Formula  Symmetry  System  Functional  Remark  Result
AlAs  F-43m  O on As's site at the antiphase boundary on (110), after sliding sideways from the ideal structure, charge +1  HSE06 on r2SCAN geometries  not checked against measurements; the cell has little or no gap; the reference site may not be converged; the charge may not stay on the guest  ΔE_seg (site adjacent to the fault plane, nearest position, negative = segregation favored) -0.123 eV
gas-phase reaction AlH2(CF3) → AlH(CF3) + H  -  -  r2SCAN-D4//PBE0-D3(BJ)  not checked against measurements  bond dissociation enthalpy, ΔH_298 335.8 kJ mol⁻¹
p(2×1)-O/Mo(110) (0.5 ML, threefold hollow)  -  Cl atom (in Cl3Ti; bonded to Ti, and to 2 Mo of the surface) of the adsorbed product of the step TiCl4 → TiCl3* + Cl*, coverage 0.89 per nm²  PBEsol ΔSCF on r2SCAN+rVV10 geometries  its lab check passed, but had no case like this; the product may have lower forms  Cl 2p3/2 core-level binding energy relative to E_F (calibrated against one experimental peak) 198.78 eV
wurtzite GaN  P63mc  interstitial Ti, charge +3, spin 1/2, about Cs symmetry, nucleus: Ga with 4 N at 1.93 to 2.05 Å, 4.2 Å from the atom with the most spin, mean of 2 alike  hybrid DFT (HSE06)  the isotropic part lacks core polarization  principal value of A(⁶⁹Ga) closest to zero -4.17 MHz; ⁶⁹Ga A-tensor eigenvalue of intermediate magnitude -4.85 MHz; principal value of A(⁶⁹Ga) with the greatest magnitude -5.87 MHz
single Nb vacancy in amorphous Ni60Nb40  -  mean over sites  DFT (r2SCAN)  not checked against measurements; a learned potential made the glass; only 2 sites gave a value; sites were chosen for an easy hop of the host's atom  formation energy referenced to bulk Nb 2.52 eV
N at the coherent Cu(111)/bilayer h-BN interface  -  most stable site, one solute atom per 0.66 nm², matched at 1:1 surface cells, rotated by 0°, BN strained by 0.7% and 0.7%  r2SCAN+rVV10  an idealized interface, with no sites tried inside the BN  solute-to-nearest-B distance for the N solute 1.59 Å; solute-to-nearest-Cu distance for the N solute 1.86 Å; q_Bader of the N solute -1.34 e; Voronoi atomic volume of segregated N 9.2 Å3
diffusion of the As interstitial or interstitialcy along the Σ19 (331)[1-10] symmetric tilt grain boundary in diamond-cubic Si  -  charge 0  DFT (r2SCAN)  not checked against measurements  segregation energy relative to the same defect in bulk Si (negative = favorable) -2.00 eV
3C-SiC:Te (F-43m, [Te] = 1.8×10²¹ cm⁻³, 3.7% of Si sites)  -  periodic array of neutral dopants, at the undoped r2SCAN lattice, site symmetry -43m, no spin-orbit coupling  TASK on r2SCAN geometries  the same calculation in HSE06 missed its lab check; another form is close in energy, and other methods may prefer it  optical mass for the same number of electrons added to the frozen bands of the undoped host 0.396 m_e; rigid-band unscreened plasma energy of the pristine host at equal electron density 3.53 eV